Calculated properties

compound, symmetry, experiment, method, bulk modulus [GPa]
wurtzite GaN, P63mc, bulk modulus 188 GPa (hexagonal), GGA-PBE, 168